[PBEsol] CrPS4 (chromium phosphorus tetrasulfide), sheet, -1% biaxial strain in its plane: highest spin magnetic moment among all atomic sites = 2.595 μ_B, strain-induced change in total energy = 1.837 meV per atom, mean in-plane stress (σ_xx + σ_yy)/2 (negative in compression) = -0.758 N/m